Compound & Space group & Case & Theory & Remark & Result & expt. \\
\hline
β-silicon nitride & P6$_3$/m, #176 & C-vacancy pair (CN–VN), charge +1, spin 1/2, on the N site with 3 Si at a mean 1.74 Å and the N site with 3 Si at a mean 1.74 Å, about C1 symmetry, nucleus: Si with 4 N at 1.72 to 1.75 Å, 4.47 Å from the atom with the most spin & DD-PBE0 on HSE06 geometries & this charge is never the stable one & net spin on the atom (in its Voronoi cell) 0.003 electrons & - \\
gas-phase reaction [Sb(OEt)3]2 → 2 Sb(OEt)3 & - & - & PBE0-D3(BJ) & not checked against measurements & dissociation enthalpy at 298 K 62.2 kJ/mol; reaction entropy at 298 K and 1 bar 240 J/(mol K) & - \\
gaseous Mo(SiH3O)(OH)Cl2 & - & - & r²SCAN-D4//ωB97X-D3(BJ) & the singlet is spin-contaminated, so the true gap may be twice this & energy of the singlet relative to the triplet 41.1 kJ/mol & - \\
the gas-phase ligand exchange CrO2Cl2 + Al(CH3)3 → CrO2(CH3)Cl + Al(CH3)2Cl & - & - & ωB97M-V//ωB97X-D3(BJ) & not checked against measurements; a species has a lower, rearranged form & reaction enthalpy at 298 K -99.0 kJ/mol; Gibbs energy of reaction at 100 °C and 1 bar -102.7 kJ/mol; Gibbs energy of reaction at 200 °C and 1 bar -104.1 kJ/mol; Gibbs energy of reaction at 300 °C and 1 bar -105.5 kJ/mol; Gibbs energy of reaction at 400 °C and 1 bar -106.9 kJ/mol & - \\
oxygen substituting for sulfur in a free-standing black-phosphorus-like puckered SnS monolayer & - & - & rev-vdW-DF2 & depends on the cell's size; a lower bound, as the guest's own compounds aren't counted; not checked against measurements & formation energy when neutral (Sn-rich, with O from O2 gas) -2.17 eV; formation energy when neutral (S-rich, with O from O2 gas) -1.33 eV & - \\
a vacancy of W in amorphous W2N & - & mean over sites & DFT (r2SCAN) & not checked against measurements; a learned potential made the glass; sites were chosen for an easy hop of the host's atom & barrier for a neighbouring W atom to hop in 1.69 eV & - \\
chlorine-terminated germanium (111) with one Ge-Cl bond per top-layer atom & - & etch step (*Ge)3GeCl + MeOH(g) → (*Ge)3Ge(OCH3) + HCl(g) (MeOH replacing Cl), 1.25 nm² cell & r²SCAN+rVV10 & its k-points omit Γ, so the gap may be too wide & highest occupied level of the slab (before the step, relative to vacuum) -6.27 eV; lowest unoccupied level of the slab (before the step, relative to vacuum) -4.91 eV; highest occupied level of the slab (after the step, with any gaseous product gone, relative to vacuum) -6.04 eV & - \\
c-silicon & - & substitutional Pd (PdSi), in its lowest form at each charge & DD-r²SCAN & - & transition level above valence band (+2/+1) 0.06 eV; pressure coefficient of the transition level's height above the valence band (+2/+1) -5 meV/GPa; pressure coefficient of the transition level's depth below the conduction band (+2/+1) -12 meV/GPa & Si (Fd-3m): defect level above the valence band = 0.08 eV (for Pd, double donor, substitutional) \\
wurtzite aluminum nitride & - & As on the N site (AsN), charge +1, 1 unpaired electron & DFT (PBEsol) & its small supercell probably lowers the symmetry; from a small supercell, whose images affect the defect strongly; sensitive to a small gap between the defect's levels & on-site force constant of As (softest direction) 14.0 eV/Å²; on-site force constant of As (intermediate direction) 18.0 eV/Å²; on-site force constant of As (stiffest direction) 19.0 eV/Å² & - \\
bixbyite indium oxide & Ia$\bar{3}$, #206 & Al on the In site (AlIn), charge 0, on the In site with 6 O at 2.18 Å, atom: In with 6 O at 2.17 to 2.20 Å, 5.1 Å from the defect & HSE06 ΔSCF on r²SCAN geometries & such values missed their lab check, which had only other elements & core-level In 3d binding-energy shift (relative to the same site in the perfect crystal) 0.04 eV; core-level In 3d binding-energy shift (relative to the mean over In's sites in the perfect crystal) 0.00 eV & - \\
vacuum-separated HfO$_2$ ($\bar{1}$11) slab containing 10 cation layers and constructed from the monoclinic structure (space group P21/c) & - & bare & r²SCAN+rVV10 & not checked against measurements & surface energy (mean of both faces) 1.5 J/m2; energy relative to the bulk monoclinic (P21/c) phase 204.3 meV per cation; magnitude of the difference between its faces' vacuum levels 0.00 eV & - \\
gas-phase reaction SbPh3 → SbPh2 + Ph & - & - & ωB97M-V//PBE0-D3(BJ) & not checked against measurements & bond dissociation enthalpy at 298 K 289.8 kJ/mol; Gibbs energy of reaction at 298 K and 1 bar 231 kJ/mol; Gibbs energy of reaction at 500 K and 1 bar 188 kJ/mol; Gibbs energy of reaction at 700 K and 1 bar 146 kJ/mol & - \\
hexagonal WC (tungsten carbide) & P$\bar{6}$m2, #187 & unsupported (11$\bar{2}$0) film with a thickness of 1.75 nm, made, 12 atomic layers, 300 K, current along [1-100] & RPBE on rescaled r²SCAN geometries & not checked against measurements; functionals differ widely on its moments; another spin state competes & ballistic conductance per width (Fermi level shifted by -0.2 eV) 6.32 G₀/nm; ballistic conductance per width (Fermi level shifted by -0.1 eV) 6.06 G₀/nm; ballistic conductance per width (Fermi level shifted by +0.1 eV) 7.01 G₀/nm; ballistic conductance per width (Fermi level shifted by +0.2 eV) 6.64 G₀/nm & - \\
amorphous multicomponent oxide with In, Ga and Zn cations in a mole ratio of 3:1:1 & - & Ga atom (with a share of the trapped electrons; neighbours O at 1.86, 1.89 and 1.94 Å; nearest metal In at 2.71 Å; 1.7 Å from the defect) at an O vacancy (charge 0; the missing O was bonded to 3 In and 1 Ga; nearest metals In at 1.7 Å, Ga at 1.7 Å, In at 2.6 Å, In at 2.8 Å and In at 3.5 Å) & DFT (r2SCAN) & a learned potential made the glass & gain of s electrons in the atom's sphere (relative to the same atom without the defect) 0.07 & - \\
zinc-blende gallium phosphide & F$\bar{4}$3m, #216 & Ni on the Ga site (NiGa) & DD-RSH-CAM & this method missed its lab check & highest stable charge 0.00 e; lowest stable charge -1 e & - \\
Sn at the coincidence interface of Cu(111) with Al-terminated wurtzite AlN(0001) & - & one solute atom per 0.72 nm², matched at 13:9 surface cells, rotated by 13.9°, AlN strained by -2.2% and -2.2% & DFT (r2SCAN) & this method missed its lab check; an idealized interface, with no sites tried inside the AlN; the conductor would break within itself first & Rice-Wang change in the work of separation per solute atom (negative if embrittling) (solute on the Cu fracture surface) -1.11 eV; change in the work of separation per area (solute on the Cu fracture surface) -0.25 J/m² & - \\
zinc-blende gallium arsenide & - & Ga vacancy defect (VGa), charge -2, spin 1/2, about C3v symmetry, nucleus: Ga with 4 As at 2.44 to 2.49 Å, 5.97 Å from the atom with the most spin, mean of 3 alike & DD-PBE0 on HSE06 geometries & sensitive to the k-mesh & net spin on the atom (in its Voronoi cell) 0.015 electrons & - \\
HfCl3 & P63/mcm & - & r²SCAN+rVV10//rev-vdW-DF2 & not checked against measurements; has imaginary modes; open d shells are described poorly without a U & harmonic free energy of formation at 200 °C (from solid Hf and Cl2 gas at 1 bar) -1.720 eV/atom; harmonic free energy of formation at 300 °C (from solid Hf and Cl2 gas at 1 bar) -1.663 eV/atom; harmonic free energy of formation at 400 °C (from solid Hf and Cl2 gas at 1 bar) -1.607 eV/atom & - \\
Mg substituting for Zn at the 180° domain wall on (10$\bar{1}$0) in wurtzite ZnO & - & the zigzag inversion boundary IDB*, charge 0, one defect per 101 Å² of wall & PBEsol on r²SCAN+rVV10 geometries & not checked against measurements & binding energy to the wall (positive if they attract) 0.014 eV; size of its energy difference between the two domains 0.000 eV & - \\
a 5-atom Mo cluster on α-cristobalite SiO2(101) with 2.4 OSiMe3 and 2.4 OH per nm² & - & lowest form found, unreacted with the surface & r²SCAN+rVV10 & this method missed its lab check; an atom lies within the surface; may include a change of the surface itself; rests on an intact structure that is metastable against reacting with the surface & binding energy per atom against isolated adatoms (positive if bound) 2.26 eV; energy to detach one atom as an isolated adatom 3.39 eV & - \\
oxygen interstitial defect in amorphous In-Ga-Zn oxide of metal composition In:Ga:Zn = 3:1:2 & - & at a site where it rests at charge 0 as a peroxide ion, with O bonded to In at 2.15 Å, In at 2.17 Å, and O bonded to Zn at 2.00 Å, In at 2.26 Å & hybrid DFT (HSE06) & a learned potential made the glass; not checked against measurements, and a related check on crystals missed; one site in one model & transition level above valence band (0/-2) 1.35 eV & - \\
amorphous multicomponent oxide with In, Ga and Zn cations in a mole ratio of 1:3:2 & - & O atom (bonded to 2 Ga and 1 Zn; 3.00 Å from the defect) at interstitial H (charge -1; as H on metal; nearest metals Ga at 1.5 Å, Zn at 2.5 Å, In at 2.5 Å, Ga at 3.0 Å and Zn at 3.4 Å) & HSE06 on r²SCAN geometries & such values missed their lab check; a learned potential made the glass; usually not the lowest form at this charge & quadrupole coupling C_Q of ¹⁷O 5.06 MHz & - \\
α-Al2O3 & R-3c & Ta on Al's site, in its lowest form at each charge & DFT (r2SCAN) & the supercell may bias an open shell's anisotropy; not checked against measurements & lowest principal value of the elastic dipole (positive if it expands the crystal) (charge +1, Fermi level at the valence band top) 11.6 eV; middle principal value of the elastic dipole (positive if it expands the crystal) (charge +1, Fermi level at the valence band top) 14.8 eV; highest principal value of the elastic dipole (positive if it expands the crystal) (charge +1, Fermi level at the valence band top) 19.5 eV & - \\
F$_2$ adsorption complex on hydroxylated rutile SnO$_2$(110) (4.7 terminal OH/nm², 4.7 bridging OH/nm²) & - & coverage 0.78 per nm², intact & ωB97M-V//r²SCAN+rVV10 & not checked against measurements; depends on the slab's thickness; at best metastable, as a reacted form is lower in r2SCAN+rVV10 & adsorption energy (negative if bound) 0.09 eV & - \\